Calculated properties

formula  space group  case  functional  remark  net spin within the atom's Voronoi cell [electrons]
diamond cubic Si  Fd-3m  Ag on Si's site, charge -1, spin 1, about C3v symmetry, nucleus: Si with 4 Si at 2.32 to 2.36 Å, 3.82 Å from the atom with the most spin, mean of 3 alike  r2SCAN on HSE06 geometries  the ground state is unsure  0.017